crystal, case, functional, remark, F-C distance at the transition state (a bond that the reaction breaks) [Å], lower bound on the transition state's imaginary frequency [cm-1]
"HfO2(001) (monoclinic phase, bare surface)", "etch step CH2F2(g) → CH2F (on 1 Hf and 1 O) + F (on 2 Hf), with the surface's Hf-O parted (CH2F2 breaking its C-F bond), simulation cell with a 1.06 nm² cross-section parallel to the surface", r2SCAN+rVV10, "the surface is metastable, as it has a lower form", 2.14, 350